Calculated properties

At the r2SCAN level, the vacancy-H pair (V_{Ti}–H_{i}) in rutile (TiO2) (charge -3) (remark: such values missed their lab check) shows an initial-state O 1s binding-energy shift from the perfect crystal (one atom 3.3 Å from the defect's centre) of -0.03 eV and an initial-state O 1s binding-energy shift from the perfect crystal (one atom 3.4 Å from the defect's centre) of -0.02 eV.
At the r2SCAN level, the vacancy-vacancy pair (V_{O}–V_{O}) in α-Al2O3 (charge +2) (remark: such values missed their lab check) shows an initial-state O 1s binding-energy shift from the perfect crystal (mean over 2 atoms 2.3 Å from the defect's centre) of 0.87 eV, an initial-state O 1s binding-energy shift from the perfect crystal (mean over 2 atoms 2.9 Å from the defect's centre) of 1.14 eV, an initial-state O 1s binding-energy shift from the perfect crystal (mean over 2 atoms 3.3 Å from the defect's centre) of 0.85 eV, an initial-state O 1s binding-energy shift from the perfect crystal (mean over 2 atoms 3.8 Å from the defect's centre, the lower in value of 2 sorts there) of 0.94 eV and an initial-state O 1s binding-energy shift from the perfect crystal (mean over 2 atoms 3.8 Å from the defect's centre, the higher in value of 2 sorts there) of 1.06 eV.
At the r2SCAN level, the vacancy-H pair (V_{Si}–H_{i}) in quartz (SiO2) in P3_221, no. 154 (charge -1) (remark: such values missed their lab check) shows an initial-state O 1s binding-energy shift from the perfect crystal (one atom 3.4 Å from the defect's centre, the 2nd highest in value of 3 sorts there) of -0.91 eV, an initial-state O 1s binding-energy shift from the perfect crystal (one atom 3.4 Å from the defect's centre, the highest in value of 3 sorts there) of -0.50 eV, an initial-state O 1s binding-energy shift from the perfect crystal (one atom 3.6 Å from the defect's centre, the lower in value of 2 sorts there) of -1.29 eV, an initial-state O 1s binding-energy shift from the perfect crystal (one atom 3.6 Å from the defect's centre, the higher in value of 2 sorts there) of -1.00 eV, an initial-state O 1s binding-energy shift from the perfect crystal (one atom 3.7 Å from the defect's centre, the lower in value of 2 sorts there) of -1.26 eV and an initial-state O 1s binding-energy shift from the perfect crystal (one atom 3.7 Å from the defect's centre, the higher in value of 2 sorts there) of -0.50 eV.
According to r2SCAN, the Zr self-interstitial in monoclinic ZrO2 in P2_1/c, no. 14 (charge +4) (remark: such values missed their lab check) has an initial-state O 1s binding-energy shift from the perfect crystal (one atom 2.0 Å from the defect's centre, the lower in value of 2 sorts there) of 1.36 eV, an initial-state O 1s binding-energy shift from the perfect crystal (one atom 2.0 Å from the defect's centre, the higher in value of 2 sorts there) of 1.66 eV, an initial-state O 1s binding-energy shift from the perfect crystal (one atom 2.1 Å from the defect's centre, the lower in value of 2 sorts there) of 0.96 eV, an initial-state O 1s binding-energy shift from the perfect crystal (one atom 2.1 Å from the defect's centre, the higher in value of 2 sorts there) of 1.10 eV, an initial-state O 1s binding-energy shift from the perfect crystal (one atom 2.2 Å from the defect's centre) of 1.12 eV and an initial-state O 1s binding-energy shift from the perfect crystal (one atom 2.4 Å from the defect's centre) of 0.93 eV.
According to r2SCAN, a K atom occupying a Zn lattice site in ZnO (charge -1) (remark: such values missed their lab check) has an initial-state O 1s binding-energy shift from the perfect crystal (mean over 3 atoms 2.4 Å from the defect's centre) of -1.36 eV, an initial-state O 1s binding-energy shift from the perfect crystal (one atom 2.5 Å from the defect's centre) of -1.20 eV, an initial-state O 1s binding-energy shift from the perfect crystal (one atom 3.3 Å from the defect's centre) of -0.21 eV and an initial-state O 1s binding-energy shift from the perfect crystal (mean over 3 atoms 5.0 Å from the defect's centre) of -0.47 eV.
According to r2SCAN, an O vacancy in zircon-type ZrSiO4 (charge +2) (remark: such values missed their lab check) has an initial-state O 1s binding-energy shift from the perfect crystal (one atom 2.3 Å from the defect's centre) of 0.78 eV, an initial-state O 1s binding-energy shift from the perfect crystal (one atom 2.5 Å from the defect's centre) of 0.99 eV, an initial-state O 1s binding-energy shift from the perfect crystal (mean over 2 atoms 2.7 Å from the defect's centre, the lower in value of 2 sorts there) of 0.38 eV, an initial-state O 1s binding-energy shift from the perfect crystal (mean over 2 atoms 2.7 Å from the defect's centre, the higher in value of 2 sorts there) of 0.58 eV, an initial-state O 1s binding-energy shift from the perfect crystal (mean over 2 atoms 2.8 Å from the defect's centre) of 0.68 eV and an initial-state O 1s binding-energy shift from the perfect crystal (mean over 2 atoms 3.1 Å from the defect's centre) of 0.51 eV.
At the r2SCAN level, the O self-interstitial in ordered Hf0.5Zr0.5O2 in Pc, no. 7 (polar orthorhombic phase, Hf and Zr in alternate (001) planes, charge 0, on the O site with 2 Zr at 2.04 to 2.16 Å and 1 Hf at 2.13 Å) (remark: such values missed their lab check) shows an initial-state O 1s binding-energy shift from the perfect crystal (one atom 2.8 Å from the defect's centre) of 0.11 eV, an initial-state O 1s binding-energy shift from the perfect crystal (one atom 2.9 Å from the defect's centre) of 0.11 eV, an initial-state O 1s binding-energy shift from the perfect crystal (one atom 3.3 Å from the defect's centre) of 0.01 eV, an initial-state O 1s binding-energy shift from the perfect crystal (one atom 3.4 Å from the defect's centre) of 0.00 eV, an initial-state O 1s binding-energy shift from the perfect crystal (one atom 4.0 Å from the defect's centre) of 0.16 eV and an initial-state O 1s binding-energy shift from the perfect crystal (one atom 4.3 Å from the defect's centre) of 0.18 eV.
At the r2SCAN level, a Hf vacancy in zircon-type HfSiO4 (charge -2) (remark: such values missed their lab check) shows an initial-state O 1s binding-energy shift from the perfect crystal (one atom 2.6 Å from the defect's centre) of -1.51 eV, an initial-state Si 2p binding-energy shift from the perfect crystal (one atom 2.9 Å from the defect's centre) of -1.13 eV, an initial-state Si 2p binding-energy shift from the perfect crystal (one atom 3.0 Å from the defect's centre) of -0.41 eV, an initial-state Si 2p binding-energy shift from the perfect crystal (one atom 3.5 Å from the defect's centre) of -0.23 eV, an initial-state Si 2p binding-energy shift from the perfect crystal (one atom 3.6 Å from the defect's centre, the lower in value of 2 sorts there) of -1.17 eV and an initial-state Si 2p binding-energy shift from the perfect crystal (one atom 3.6 Å from the defect's centre, the higher in value of 2 sorts there) of -0.91 eV.
According to r2SCAN, F on O's site next to N on O's site in rutile GeO2 in P42/mnm (charge 0) (remark: such values missed their lab check) has an initial-state O 1s binding-energy shift from the perfect crystal (one atom 5.0 Å from the defect's centre) of 0.29 eV.
According to r2SCAN, an interstitial F atom in monoclinic HfO2 in P2_1/c, no. 14 (charge -1) (remark: such values missed their lab check) has an initial-state O 1s binding-energy shift from the perfect crystal (mean over 2 atoms 3.1 Å from the defect's centre) of -0.15 eV, an initial-state O 1s binding-energy shift from the perfect crystal (one atom 4.2 Å from the defect's centre) of -0.28 eV and an initial-state O 1s binding-energy shift from the perfect crystal (one atom 4.6 Å from the defect's centre) of -0.31 eV.
According to r2SCAN, interstitial H next to interstitial O in β-Ga2O3 in C2/m (charge -1) (remark: such values missed their lab check) has an initial-state O 1s binding-energy shift from the perfect crystal (one atom 3.3 Å from the defect's centre) of -0.14 eV and an initial-state O 1s binding-energy shift from the perfect crystal (mean over 2 atoms 4.4 Å from the defect's centre) of -0.72 eV.
According to r2SCAN, the F-Ga pair (F_{O}–Ga_{Sn}) in rutile SnO2 (charge 0) (remark: such values missed their lab check) has an initial-state O 1s binding-energy shift from the perfect crystal (one atom 2.0 Å from the defect's centre) of -0.01 eV, an initial-state O 1s binding-energy shift from the perfect crystal (mean over 2 atoms 2.2 Å from the defect's centre) of -0.27 eV, an initial-state O 1s binding-energy shift from the perfect crystal (one atom 2.4 Å from the defect's centre) of -0.36 eV, an initial-state O 1s binding-energy shift from the perfect crystal (one atom 3.1 Å from the defect's centre, the lower in value of 2 sorts there) of -0.27 eV, an initial-state O 1s binding-energy shift from the perfect crystal (mean over 2 atoms 3.1 Å from the defect's centre, the higher in value of 2 sorts there) of 0.10 eV and an initial-state O 1s binding-energy shift from the perfect crystal (mean over 2 atoms 3.2 Å from the defect's centre) of 0.15 eV.
At the r2SCAN level, Ga on In's site in bixbyite In2O3 in Ia-3 (charge 0, on the In site with 6 O at 2.18 Å) (remark: such values missed their lab check) shows an initial-state O 1s binding-energy shift from the perfect crystal (mean over 5 atoms 2.0 Å from the defect's centre) of -0.05 eV, an initial-state O 1s binding-energy shift from the perfect crystal (one atom 2.1 Å from the defect's centre) of -0.05 eV and an initial-state O 1s binding-energy shift from the perfect crystal (mean over 5 atoms 4.1 Å from the defect's centre) of 0.05 eV.
According to r2SCAN, a Mg atom occupying a Ti lattice site in antiferrodistortive TiSrO3 (charge -2) (remark: such values missed their lab check) has an initial-state O 1s binding-energy shift from the perfect crystal (mean over 6 atoms 2.0 Å from the defect's centre) of -0.34 eV.
At the r2SCAN level, the Al-Hf pair (Al_{Ga}–Hf_{In}) in ZnGaInO4 in P2/m, no. 10 (Ga and Zn ordered in rows, charge +1, on the In site with 6 O at 2.17 to 2.23 Å) (remark: such values missed their lab check) shows an initial-state O 1s binding-energy shift from the perfect crystal (one atom 1.2 Å from the defect's centre) of 0.15 eV, an initial-state O 1s binding-energy shift from the perfect crystal (one atom 1.3 Å from the defect's centre) of 0.20 eV, an initial-state O 1s binding-energy shift from the perfect crystal (mean over 2 atoms 2.7 Å from the defect's centre) of 0.26 eV, an initial-state O 1s binding-energy shift from the perfect crystal (mean over 2 atoms 2.8 Å from the defect's centre) of 0.08 eV, an initial-state O 1s binding-energy shift from the perfect crystal (mean over 2 atoms 3.0 Å from the defect's centre) of 0.27 eV and an initial-state O 1s binding-energy shift from the perfect crystal (one atom 3.4 Å from the defect's centre) of 0.68 eV.
According to r2SCAN, a Mg vacancy in MgO (charge -2) (remark: such values missed their lab check) has an initial-state O 1s binding-energy shift from the perfect crystal (mean over 6 atoms 2.2 Å from the defect's centre) of -1.56 eV.